Calculations on the reactant complex of the gas-phase protolysis Zn(C2H5)2 + HN(CH3)2 → Zn(N(CH3)2)(C2H5) + C2H6 (singlet) with ωB97X-D3(BJ) yield a H-C distance (bond that the reaction forms) of 3.17 Å and a H-C Mayer bond order (bond that the reaction forms) of 0.00.
With transition-state theory on rev-vdW-DF2//r2SCAN+rVV10, we obtain for the reaction [C5HF6O2]* + HfCp(NMe2)3 → NMe2* + [C5HF6O2]Hf(C5H5)(NMe2)2* (HfCp(NMe2)3 = (cyclopentadienyl)tris(dimethylamido)hafnium) at a full inhibitor layer of hexafluoroacetylacetone (enol) (bound by Hhfac → C5HO2F6* + ½ H2; 2.7 per nm²), less one molecule per cell, on bare Cu(111) surface (A = 1.48 nm², P = 10 Pa) (remark: not checked against measurements; the product can fall back, so it assumes a further step that takes 1 s; with estimated vibrations) a log10 of the net rate per site in s⁻¹, ignoring competing reactions (150 °C) of -16.2, a log10 of the net rate per site in s⁻¹, ignoring competing reactions (250 °C) of -16.1 and a log10 of the net rate per site in s⁻¹, ignoring competing reactions (350 °C) of -15.9.
With r2SCAN+rVV10, we obtain for the reaction C4H9S* + H* → BuSH at a full inhibitor layer of butanethiol (bound by BuSH + OH* → C4H9S* + H2O; 3.3 per nm²) on a-HfO$_2$ slab with 6.7 surface OH per nm² (simulation cell cross-section 1.19 nm²) (remark: this method missed its lab check on layers' densities and losses; one patch of a glass that a learned potential made) an activation barrier of 0.96 eV, a reaction energy (to the adsorbed products) of 0.95 eV, a reaction energy (to the separated products) of 2.36 eV and a desorption energy of the gaseous product of 1.41 eV.
With r2SCAN+rVV10, we obtain for a surface Si atom (bonded to 3 O, and to F of the adsorbate; 1.2 Å below the adsorbate-free surface's top heavy atom) beside reacted hexafluorobutadiene (split into C5H3F5 (with CH3 from the slab, with no bond to the surface) and F (on Si)) on am-SiO$_2$ with a surface concentration of 4.1 Si-CH$_3$ moieties per nm² (adsorbed at an areal density of 0.69/nm²) (remark: one small patch, and a learned potential made the glass; other products may be lower) a shortest bond length Si-O of 1.61 Å, a longest bond length Si-O of 1.63 Å and a bond length Si-F (to the adsorbate) of 1.57 Å.
With B2GP-PLYP-D3(BJ)//ωB97X-D3(BJ), we obtain for the gas-phase dissociative ionization e⁻ + SnF(dmamp) → SnF⁺ + dmamp + 2 e⁻ (dmamp: 1-dimethylamino-2-methyl-2-propoxo) (remark: not checked against measurements) a thermochemical threshold energy at 0 K of 11.76 eV.
Calculations on V_O filled by two H in low-density amorphous InGaZnO$_4$ (mass density 5.24 g/cm³) (mean of the values at the individual sites) with DD-PBE0 (remark: a learned potential made the glass; not checked against measurements) yield a transition level below conduction band (+2/0) of 0.17 eV and a transition level below conduction band (+2/0, after any downhill hop at each charge) of 0.30 eV.
With RPBE on rescaled rev-vdW-DF2 geometries, we obtain for a single gallium solute atom on a substitutional site 3.0 Å below the (100) surface of molybdenum (remark: the same calculation in rev-vdW-DF2 missed its lab check on pure metals) a substitution energy (Ga taken from gaseous GaH3 minus 3/2 H2, Mo returned to solid Mo) of -1.31 eV.
Calculations on substitutional F at the O site in a-InGaZnO with In:Ga:Zn = 5:1:3 (charge: +1, species: fluoride, F neighbors: Ga 1.96 Å, Zn 2.09 Å, Zn 2.20 Å) with DFT (r2SCAN) (remark: a learned potential made the glass) yield a highest harmonic wavenumber of the defect's atoms, with the host held of 369 cm-1 and a Bader charge of that F of -0.80 e.
Calculations on the isolated neutral K–Te diatomic system (lowest state found, E(AB) − E(A) − E(B)) with scalar-relativistic MP2 (remark: not checked against measurements) yield an interaction energy (0.25 Å apart) of 10209.4 eV, an interaction energy (0.3 Å apart) of 6722.3 eV, an interaction energy (0.35 Å apart) of 4536.1 eV, an interaction energy (0.4 Å apart) of 3190.7 eV, an interaction energy (0.45 Å apart) of 2324.6 eV and an interaction energy (0.5 Å apart) of 1746.2 eV.
Calculations on wurtzite AlN with Gd on 33.3% of the cation sites ((0001) film at +2% biaxial strain, one quasi-random Al32Gd16N48 cell) with r2SCAN+rVV10 yield a mean Bader charge of Al of 2.48 e, a mean Bader charge of Gd of 1.87 e and a mean Bader charge of N of -2.27 e.
With RPBE + dilute-defect thermodynamics, we obtain for the point defect Cu$_{Al}$ in CuAl$_2$ [I4/mcm] (remark: not checked against measurements) an effective (Arrhenius) formation energy at 300 °C (stoichiometric crystal) of 0.58 eV, an effective (Arrhenius) formation energy at 300 °C (0.2 at.% excess Al) of 1.15 eV and an effective (Arrhenius) formation energy at 300 °C (0.2 at.% excess Cu) of 0.00 eV.
With RPBE on rescaled r2SCAN geometries, we obtain for an unsupported 1.09-nm-thick nanosheet with (110) faces, made of Ir [Fm-3m] (8 layers of atoms, upper face decorated with ordered hydrogen adatoms (9.5 nm⁻²), J ∥ [001], T = 300 K) (remark: not checked against measurements) a ballistic conductance per width of 14.8 G₀/nm, a ballistic conductance per cross-sectional area of 1.04 ×10¹⁵ S/m², a ratio to the bulk's ballistic conductance per area of 0.520 and a ratio to the bulk's conductivity (at the same constant relaxation time) of 0.243.